{"formula": "monocation [Sc(C₆H₄O₂)(H₂O)₄]⁺ in water solution", "case": "octahedral, singlet, ligand bound by 2 phenolic O; ligand, in any protonation state: catecholate", "xc": "ωB97M-V/SMD//B3LYP-D4 with 12 explicit outer waters", "total intrinsic atomic orbital charge on the outer waters [e]": 0.38}
{"formula": "amorphous AlOF", "case": "ligand transfer F* + CCl4 → Cl* + CFCl3, which hands Cl to a top Al atom (originally bonded to 4 F and 2 O), 1.39 nm² cell", "xc": "r2SCAN+rVV10", "remark": "not checked against measurements; includes a rearrangement after desorption; one site of one small amorphous model; the starting site has a lower form", "desorption energy of the gaseous product [eV]": -0.43}
{"formula": "amorphous indium gallium zinc oxide with an atomic ratio of In:Ga:Zn = 2:1:1", "case": "O atom (bonded to 1 In, 1 Ga and 1 Zn; 2.55 Å from the defect) at an O vacancy holding one H (charge -1; as H on metal; the missing O was bonded to 1 In and 2 Ga; nearest metals Ga at 1.9 Å, Ga at 2.0 Å, In at 2.3 Å, In at 3.0 Å and Zn at 3.5 Å)", "xc": "r2SCAN", "remark": "such values missed their lab check; a learned potential made the glass; it may ionize in a larger cell; metals trap two of the electrons, and in HSE06 such forms are almost never as stable as charge +1", "quadrupole coupling C_Q of ¹⁷O [MHz]": 4.41, "field-gradient asymmetry η": 0.60}
{"formula": "CCHCH₂CHCCHCO/Pt(111) adsorption system", "xc": "r2SCAN+rVV10//rev-vdW-DF2", "remark": "the same calculation in rev-vdW-DF2 missed its lab check", "formation energy (against CH4(g), H2O(g) and H2(g)) [eV]": 7.37}
{"formula": "bilayer of GaSe-type GaInS2 (S-In-Ga-S from the bottom) on GaSe in AbbA AbbA stacking", "case": "site order bottom to top, uppercase = anion, coherently strained layers", "xc": "rev-vdW-DF2", "remark": "not checked against measurements; sensitive to the choice of valence shells", "energy relative to AbbA BccB stacking [meV per unit cell]": 68.27, "interlayer spacing between the facing atomic planes [Å]": 3.747}
{"formula": "transition structure for Rh(NH₂)₂Cl₃ formation from RhCl₃ and N₂H₄ by gas-phase oxidative addition", "case": "2-step reaction in the singlet state, step 2", "xc": "ωB97X-D3(BJ)", "remark": "spin-contaminated", "N-N distance (bond that the reaction breaks) [Å]": 2.11, "N-N Mayer bond order (bond that the reaction breaks)": 0.30, "Rh-N distance (shorter bond that the reaction forms) [Å]": 1.83, "Rh-N Mayer bond order (shorter bond that the reaction forms)": 1.15, "Rh-N distance (longer bond that the reaction forms) [Å]": 2.08, "Rh-N Mayer bond order (longer bond that the reaction forms)": 0.53}
{"formula": "InSb (F-43m) with Be on 6.25% of the In sites (9.0×10²⁰ cm⁻³)", "case": "periodic array of neutral dopants, at the undoped r2SCAN+rVV10 lattice, no spin-orbit coupling", "xc": "TASK on r2SCAN geometries", "remark": "not checked against measurements", "number of free holes per dopant": 1}
{"formula": "AbbA-BccB-CbbC-AccA-stacked 4-layer GaS", "case": "site order: bottom to top, uppercase = anion", "xc": "optB86b-vdW", "remark": "not checked against measurements", "spacing between the facing atomic planes of layers 1 and 2 (from the bottom) [Å]": 3.123, "spacing between the facing atomic planes of layers 2 and 3 (from the bottom) [Å]": 3.140, "spacing between the facing atomic planes of layers 3 and 4 (from the bottom) [Å]": 3.123}
{"formula": "reaction Ni(CH2CHCH2)(Cp)* → Ni(CH2CCH2)(Cp)* + H* on Si-terminated NiSi2(111) precovered with 5.2 CH2CHCH2 per nm²", "case": "1.15 nm² surface supercell", "xc": "RPBE//rev-vdW-DF2", "remark": "the layer has a lower arrangement that the search missed; the surface itself rearranges; counts from the reactant's rearranged layer; the top may be too high, as its layer is in a higher form than the reactant's; the search may have missed a lower arrangement of the layer; it binds differently on the clean surface; the clean surface's value is doubtful", "energy of the transition state less that on the clean surface, both relative to the gas [eV]": 3.37}
{"formula": "clean (100) facet of the cubic polymorph of TaN (distorted structure)", "case": "surface Ta atom (bonded to 5 N, and to N of the adsorbate; 0.5 Å below the adsorbate-free surface's top heavy atom; one of 3 alike) beside intact adsorbed ZrCp(NMe2)3, 0.65 nm⁻² coverage", "xc": "RPBE ΔSCF on r2SCAN+rVV10 geometries", "remark": "its lab check passed, but had no case like this; the thin slab distorts; the surface is metastable, as it has a lower form; the slab is probably too thin, so it may be 0.4 eV off; its calibration, in a metal, may not carry over", "core-level Ta 4f7/2 binding energy (from the Fermi level, calibrated to one measured line) [eV]": 23.79}
{"formula": "α-cristobalite SiO₂(101) surface with 4.9 single silanol groups/nm²", "case": "reaction O-SiH(NMe2)2* + OH → O-SiH(NMe2)(NMeCH2)* + H2O (hydrogen abstraction by a radical; following O-H* + SiH(NMe2)3 → O-SiH(NMe2)2* + HNMe2; the grafted Si is bonded to one O of the surface), 1.63 nm² surface cell", "xc": "HSE06-D3(BJ)//r2SCAN+rVV10 with a CCSD(T) cluster correction", "remark": "not checked against measurements", "reaction energy (from the separated reactants to the separated products) [eV]": -1.07, "reaction energy (from the separated reactants to the adsorbed products, before desorption) [eV]": -1.77, "desorption energy of the gaseous product [eV]": 0.70}
{"formula": "monoclinic hafnium dioxide", "sg": "P2₁/c", "case": "Ni in an interstitial position, spin magnetic moments of 0 and 1 μB in charge states 0 and -1, respectively", "xc": "HISS", "remark": "a lower electronic state was found; one charge is never the lowest (negative U); the host also self-traps holes; such values missed their lab check", "vertical emission energy if radiative (hole capture at charge -1) [eV]": 4.83}
{"formula": "TiN(111), with a full layer of O in the places of the next N, and H on one O in three", "xc": "RPBE", "remark": "an idealized termination", "work function [eV]": 3.57}
{"formula": "decomposition of CH₃CH₂I* to C₂H₅* + I* over Ir(111) in the presence of coadsorbed cyclopentadienyl (Cp) at 1.9 nm⁻²", "case": "1.61 nm² surface supercell", "xc": "optB88-vdW//rev-vdW-DF2", "remark": "not checked against measurements; the layer has a lower arrangement that the search missed", "reaction energy (each species adsorbed separately) [eV]": -1.27}
{"formula": "CH₃NH₂* dissociation to CH₃NH* + H* on the RuAl(110) surface exposing both Al and Ru", "xc": "r2SCAN+rVV10//rev-vdW-DF2", "remark": "not checked against measurements; the slab's lower magnetic state isn't used", "reaction energy (each species adsorbed separately) [eV]": -0.31}
{"formula": "interstitial H in amorphous In-Si-Zn oxide (In:Si:Zn = 3:1:2)", "case": "145-atom sample no. 2, Fermi level at the conduction band minimum, against ½H2", "xc": "HSE06 (relaxed in HSE06)", "remark": "a learned potential made the glass; not checked against measurements", "formation energy at the most stable site (charge +1) [eV]": -0.99, "formation energy at the most stable site (charge -1, counting only the hydride at -1) [eV]": 0.37}